Compound, Space group, System, Theory, Remark, Surface energy per unit area [J m-2], experimental value
ordered CdS0.2Se0.8(100) surface, Imm2, t_film = 8.7 Å, Stillinger-Weber (force field), -, 0.8, -
rock salt NaCl(110) surface, Fm-3m, t_film = 11.9 Å, GGA-PBEsol, -, 0.4, "NaCl (Fm-3m): surface energy = 0.3 J/m² (in air, splitting)"
Pb2SnSe3(100) surface, I4/mmm, t_film = 6.4 Å, GGA-PBEsol, -, 0.5, -
BeSnP2(110) surface, I-42d, t_film = 3.8 Å, BLYP, doubtful: it includes the strain energy of another functional's geometry, 0.5, -
CdZnTe2, I-42d, "(110) surface, 4.5 Å film", PW91, doubtful: it includes the strain energy of another functional's geometry, 0.2, -
ordered Hg0.5Zn0.5Se(11-20) surface, P3m1, t_film = 6.2 Å, DFT-LDA, doubtful: it includes the strain energy of another functional's geometry, 0.3, -
dibarium nitride (Ba2N), R-3m, "(11-20) facet, t_film = 9.8 Å", GGA-PBE, doubtful: it includes the strain energy of another functional's geometry, 0.3, -
ordered Hf0.5Ti0.5Si(010) surface, P21/m, t_film = 7.4 Å, GGA-PBEsol, doubtful: it includes the strain energy of another functional's geometry, 2.1, -
TiMo(010) surface, Cmmm, t_film = 9.3 Å, r2SCAN+SOC, -, 2.3, -
In2Te5, I4/m, "(100) surface, 8.0 Å film", PET-OMat-S (machine-learned potential), -, 0.1, -
CoPtAl2(110) surface, P4/mmm, t_film = 8.5 Å, GGA-PBE, -, 1.4, -
PtNi3Al4, Cmmm, "(100) surface, 11.6 Å film", PET-OMat-S (machine-learned potential), -, 2.0, -
Ni3Cu(100) surface, I4/mmm, t_film = 5.3 Å, MEAM (force field), -, 1.7, -
D019 trititanium aluminide(0001) surface, -, t_film = 9.2 Å, DFT-LDA, doubtful: it includes the strain energy of another functional's geometry, 2.2, -
PtTe2, P-3m1, "(10-10) surface, 10.5 Å film", GGA-PBE, -, 0.5, -
GaAl2As3(11-20) surface, P3m1, t_film = 10.1 Å, r²SCAN, -, 0.8, -